Simulation summary

When Zr3C2 (P-3m1) is calculated with DFT-r2SCAN, the formation energy per atom is -0.8 eV per atom.
We ran r2SCAN+U on lithium iron(III) oxide (LiFeO2) (P41212, No. 92) and found that its formation energy per atom is -1.9 eV per atom. When LiFeO2 (cubic, Fm-3m) is measured, the formation enthalpy is -769 kJ/mol (298 K).
We ran r2SCAN+rVV10 on the La-Ni-Ir compound La2Ni2Ir (Immm, No. 71) and found that its formation energy per atom is -0.5 eV per atom.
When Sc3AsTe2 (C2/m, No. 12) is calculated with DFT-PBEsol, the formation energy per atom is -1.3 eV per atom.